{"compound": "hydroxylated m-ZrO₂(1̄11) slab with 4.5 bridge-bonded OH per nm² of surface", "system": "surface Zr atom (bonded to 6 O, and to N of the adsorbate; 1.3 Å below the adsorbate-free surface's top heavy atom) beside the adsorbed product of the step O-H* + O-Hf(NMe2)3* → (O)2Hf(NMe2)2* + HNMe2 (earlier: Hf(NMe2)4 binds at O-H and loses NMe2 as HNMe2), adsorbate coverage of 0.75 per nm²", "method": "PBEsol ΔSCF on r2SCAN+rVV10 geometries", "remark": "its lab check passed, but had no case like this; the product may have lower forms; less sure for a transition metal in a compound", "XPS chemical shift of Zr 3d5/2 from the substrate component [eV]": -0.11}